First-principles data

native copper oxide modeled as Cu2O(100) with 5.6 bridging OH nm⁻², reaction O-H* + Ru(tmm)(CO)3 → O-Ru(CO)3(tmm·H)* (Ru(tmm)(CO)3 = tricarbonyl(trimethylenemethane)ruthenium), at a gas pressure of 10 Pa, in a 1.43 nm² simulation cell by transition-state theory on HSE06-D3(BJ)//r²SCAN+rVV10 (remark: r2SCAN+rVV10 missed its lab check on sticking probabilities; with estimated vibrations) -> Arrhenius parameter Ea for the rate constant from the adsorbed state at 250 °C 1.07 eV, log10[k(250 °C)/s⁻¹] for the adsorbed precursor state reacting 1.9, log10(k_rev/s⁻¹) at 250 °C 9.2, log₁₀ of the forward reaction rate per surface site (s⁻¹) at 250 °C, back reaction ignored -4.1
a-Si2N2O with NH2, OH and NH surface densities of 1.7, 3.4 and 3.4 nm⁻², reaction N-H* + SnCl4 → N-SnCl3* + HCl, at a gas pressure of 10 Pa, in a 1.18 nm² simulation cell by transition-state theory on ωB97M-V//r²SCAN+rVV10 (remark: r2SCAN+rVV10 missed its lab check on sticking probabilities; a higher saddle may lie on the way; an upper limit; its edge-sharing tetrahedra may be unusually reactive; one patch of a glass that a learned potential made; the slab has a lower form) -> Arrhenius parameter Ea for the rate constant from the adsorbed state at 250 °C 0.87 eV, log10[k(250 °C)/s⁻¹] for the adsorbed precursor state reacting 4.7, log10 of the reactive uptake coefficient at 250 °C -2.2
clean Ru(0001) surface, reaction HfCp(NMe2)3 → C11H22HfN3* + H* (by C-H scission; HfCp(NMe2)3 = (cyclopentadienyl)tris(dimethylamido)hafnium) at a full inhibitor layer of 3-hexyne (bound by hexyne → C6H9* + ½ H2; 3.2 per nm²), less one molecule per cell,, at a gas pressure of 10 Pa, in a 1.57 nm² simulation cell by transition-state theory on r²SCAN+rVV10 (remark: not checked against measurements; with estimated vibrations) -> Arrhenius parameter Ea for the rate constant from the adsorbed state at 250 °C 0.80 eV, log10 of the attempt frequency for reaction from the adsorbed state in s⁻¹ at 250 °C 8.4, log10[k(250 °C)/s⁻¹] for the adsorbed precursor state reacting 0.7, log10(k_rev/s⁻¹) at 250 °C 8.0, log10 of the reactive uptake coefficient at 250 °C -12.1
clean TiN(100), reaction C5H4N* + H2 → pyridine + H* at a full inhibitor layer of pyridine (bound by pyridine → C5H4N* + ½ H2; 4.5 per nm²), at a gas pressure of 10 Pa, in a 1.78 nm² simulation cell by transition-state theory on r²SCAN+rVV10 (remark: this method missed its lab check on layers' densities and losses) -> Arrhenius parameter Ea for the rate constant from the adsorbed state at 250 °C 0.56 eV, log10 of the attempt frequency for reaction from the adsorbed state in s⁻¹ at 250 °C 12.2, log10[k(250 °C)/s⁻¹] for the adsorbed precursor state reacting 6.8, log10(k_rev/s⁻¹) at 250 °C 4.7, Arrhenius activation energy for product desorption into the gas phase at 250 °C 1.18 eV, log10(ν_des / s⁻¹) of the gaseous product at 250 °C 17.5
OH-terminated a-WO3 (4.1 OH/nm²) as a model for tungsten native oxide, reaction OH* + BuSH → SBu* + H2O (BuSH = butanethiol), at a gas pressure of 10 Pa, in a 1.46 nm² simulation cell by transition-state theory on ωB97M-V//r²SCAN+rVV10 (remark: r2SCAN+rVV10 missed its lab check on sticking probabilities; an upper limit; from a constrained structure, not a true saddle; one patch of a glass that a learned potential made; with estimated vibrations) -> Arrhenius parameter Ea for the rate constant from the adsorbed state at 250 °C 1.71 eV, log10[k(250 °C)/s⁻¹] for the adsorbed precursor state reacting -3.5, log10 of the reactive uptake coefficient at 250 °C -13.7
clean Mo(110) surface, reaction Mo(CO)6 → Mo(CO)5* + CO*, at a gas pressure of 10 Pa, in a 1.12 nm² simulation cell by transition-state theory on optB88-vdW//r²SCAN+rVV10 (remark: r2SCAN+rVV10 missed its lab check on sticking probabilities; a higher saddle may lie on the way; the adsorbed molecule has a nearly broken bond) -> Arrhenius parameter Ea for the rate constant from the adsorbed state at 250 °C 0.18 eV, log10[k(250 °C)/s⁻¹] for the adsorbed precursor state reacting 10.8
m-ZrO2(-111) hydroxylated with 4.5 bridging OH nm⁻², reaction O-[C4H12NSi]* + Hf(NMe2)4 → O-Hf(NMe2)3* + [C4H12NSi]NMe2* (Hf(NMe2)4 = tetrakis(dimethylamido)hafnium) at a full inhibitor layer of bis(dimethylamino)dimethylsilane (bound by SiMe2(NMe2)2 + H* → SiC4H12N* + C2H7N; 2.3 per nm²), at a gas pressure of 10 Pa, in a 1.33 nm² simulation cell by transition-state theory on r²SCAN+rVV10 (remark: not checked against measurements; from a constrained structure, not a true saddle; the reference layer relaxed to a lower form; with estimated vibrations) -> Arrhenius parameter Ea for the rate constant from the adsorbed state at 250 °C 3.84 eV, log10 of the attempt frequency for reaction from the adsorbed state in s⁻¹ at 250 °C 7.1, log10[k(250 °C)/s⁻¹] for the adsorbed precursor state reacting -30.0, log10 of the reactive uptake coefficient at 250 °C -44.6
non-crystalline SiO2 with 4.1 surface OH groups per square nanometer, reaction O-H* + HfCl4 → O-HfCl3* + HCl at a full inhibitor layer of HCOOH (bound by HCOOH + OH* → CHO2* + H2O; 4.1 per nm²), less one molecule per cell,, at a gas pressure of 10 Pa, in a 1.45 nm² simulation cell by transition-state theory on optB88-vdW//r²SCAN+rVV10 (remark: not checked against measurements; one patch of a glass that a learned potential made; the slab has a lower form; with estimated vibrations) -> Arrhenius parameter Ea for the rate constant from the adsorbed state at 250 °C 0.54 eV, log10[k(250 °C)/s⁻¹] for the adsorbed precursor state reacting 7.9, log10(k_rev/s⁻¹) at 250 °C 10.2, Arrhenius activation energy for product desorption into the gas phase at 250 °C 0.34 eV, log10 k_des (k_des in s⁻¹) for the gaseous product at 250 °C 12.4, log10 of the reactive uptake coefficient at 250 °C -0.2
non-crystalline Al2O3 with 7.2 surface OH groups per square nanometer, reaction C3H7O* + H2 → iPrOH + H* at a full inhibitor layer of isopropanol (bound by iPrOH + OH* → C3H7O* + H2O; 3.6 per nm²), at a gas pressure of 10 Pa, in a 1.11 nm² simulation cell by transition-state theory on r²SCAN+rVV10 (remark: this method missed its lab check on layers' densities and losses; one patch of a glass that a learned potential made; the slab has a lower form) -> Arrhenius parameter Ea for the rate constant from the adsorbed state at 250 °C 1.62 eV, log10 of the attempt frequency for reaction from the adsorbed state in s⁻¹ at 250 °C 11.7, log10[k(250 °C)/s⁻¹] for the adsorbed precursor state reacting -3.9, log10(k_rev/s⁻¹) at 250 °C 13.0, Arrhenius activation energy for product desorption into the gas phase at 250 °C 0.87 eV, log10(ν_des / s⁻¹) of the gaseous product at 250 °C 18.1
non-crystalline Si3N4 with 4.3 surface NH2 and 4.3 surface NH per square nanometer, reaction N-H* + RuCp2 → N-Ru(C5H5)* + CpH (RuCp2 = bis(cyclopentadienyl)ruthenium) at a full inhibitor layer of acetic acid (bound by AcOH + NH2* → C2H3O2* + NH3; 4.3 per nm²), at a gas pressure of 10 Pa, in a 1.16 nm² simulation cell by transition-state theory on rev-vdW-DF2//r²SCAN+rVV10 (remark: not checked against measurements; its edge-sharing tetrahedra may be unusually reactive; one patch of a glass that a learned potential made; the slab has a lower form; with estimated vibrations) -> Arrhenius parameter Ea for the rate constant from the adsorbed state at 250 °C 3.27 eV, log10[k(250 °C)/s⁻¹] for the adsorbed precursor state reacting -19.8, log10(k_rev/s⁻¹) at 250 °C 4.3, Arrhenius activation energy for product desorption into the gas phase at 250 °C 1.05 eV, log10 k_des (k_des in s⁻¹) for the gaseous product at 250 °C 8.3, log10 of the reactive uptake coefficient at 250 °C -30.7
clean Cu(111) surface, reaction HfCp(NMe2)3 → C11H22HfN3* + H* (by C-H scission; HfCp(NMe2)3 = (cyclopentadienyl)tris(dimethylamido)hafnium) at a full inhibitor layer of hexafluoroacetylacetone (enol) (bound by Hhfac → C5HO2F6* + ½ H2; 2.7 per nm²), less one molecule per cell,, at a gas pressure of 10 Pa, in a 1.48 nm² simulation cell by transition-state theory on rev-vdW-DF2//r²SCAN+rVV10 (remark: not checked against measurements; an unconfirmed saddle; the inhibitors move aside, over an unknown barrier; with estimated vibrations) -> Arrhenius parameter Ea for the rate constant from the adsorbed state at 250 °C 0.42 eV, log10[k(250 °C)/s⁻¹] for the adsorbed precursor state reacting 8.7, log10 of the reactive uptake coefficient at 250 °C -2.7
clean W(110) surface, reaction Hf(NMe2)4 → C8H23HfN4* + H* (by C-H scission; Hf(NMe2)4 = tetrakis(dimethylamido)hafnium), at a gas pressure of 10 Pa, in a 1.13 nm² simulation cell by transition-state theory on optB88-vdW//r²SCAN+rVV10 (remark: r2SCAN+rVV10 missed its lab check on sticking probabilities) -> Arrhenius parameter Ea for the rate constant from the adsorbed state at 250 °C 0.33 eV, log10[k(250 °C)/s⁻¹] for the adsorbed precursor state reacting 10.1, log10(k_rev/s⁻¹) at 250 °C 2.7, log10 of the reactive uptake coefficient at 250 °C 0.0
non-crystalline HfO2 with 6.7 surface OH groups per square nanometer, reaction O-H* + Hf(NMe2)4 → O-Hf(NMe2)3* + HNMe2 (Hf(NMe2)4 = tetrakis(dimethylamido)hafnium) at a full inhibitor layer of methanesulfonic acid (bound by MeSO3H + OH* → CH3SO3* + H2O; 4.2 per nm²), at a gas pressure of 10 Pa, in a 1.19 nm² simulation cell by transition-state theory on ωB97M-V//r²SCAN+rVV10 (remark: not checked against measurements; a surface atom is drawn up, over an unknown barrier; from a constrained structure, not a true saddle; one patch of a glass that a learned potential made; the top may be a constrained point on the way into the layer; with estimated vibrations) -> Arrhenius parameter Ea for the rate constant from the adsorbed state at 250 °C 1.45 eV, log10[k(250 °C)/s⁻¹] for the adsorbed precursor state reacting -0.9, log10 of the reactive uptake coefficient at 250 °C -17.4
amorphous Ta2O5 with 4.7 OH per nm², reaction O-H* + SiMe3(NMe2) → O-SiMe3* + HNMe2 (SiMe3(NMe2) = (dimethylamino)trimethylsilane), 1.27 nm² cell, gas at 10 Pa by transition-state theory on optB88-vdW//r²SCAN+rVV10 (remark: r2SCAN+rVV10 missed its lab check on sticking probabilities; a lower path may exist; one patch of a glass that a learned potential made; the slab has a lower form; with estimated vibrations) -> Arrhenius parameter Ea for the rate constant from the adsorbed state at 250 °C 0.57 eV, log10[k(250 °C)/s⁻¹] for the adsorbed precursor state reacting 9.1, log10(k_rev/s⁻¹) at 250 °C 4.7, log10 of the reactive uptake coefficient at 250 °C 0.0
Mo native oxide, modeled as a-MoO3 with 4.1 OH/nm², reaction O-H* + hexyne → O-(hexyne·H)* (hexyne = 3-hexyne), at a gas pressure of 10 Pa, in a 1.46 nm² simulation cell by transition-state theory on r²SCAN+rVV10 (remark: this method missed its lab check on sticking probabilities; one patch of a glass that a learned potential made) -> Arrhenius parameter Ea for the rate constant from the adsorbed state at 250 °C 0.73 eV, log10 of the attempt frequency for reaction from the adsorbed state in s⁻¹ at 250 °C 11.9, log10[k(250 °C)/s⁻¹] for the adsorbed precursor state reacting 4.8, log₁₀ of the forward reaction rate per surface site (s⁻¹) at 250 °C, back reaction ignored -2.9
clean Pt(111) surface, reaction Hf(NMe2)4 → C8H23HfN4* + H* (by C-H scission; Hf(NMe2)4 = tetrakis(dimethylamido)hafnium) at a full inhibitor layer of aniline (bound by aniline → aniline*; 1.8 per nm²), less one molecule per cell,, at a gas pressure of 10 Pa, in a 1.67 nm² simulation cell by transition-state theory on r²SCAN+rVV10 (remark: not checked against measurements; with estimated vibrations) -> Arrhenius parameter Ea for the rate constant from the adsorbed state at 250 °C 0.99 eV, log10 of the attempt frequency for reaction from the adsorbed state in s⁻¹ at 250 °C 13.1, log10[k(250 °C)/s⁻¹] for the adsorbed precursor state reacting 3.5, log10(k_rev/s⁻¹) at 250 °C 7.2, log10 of the reactive uptake coefficient at 250 °C 0.0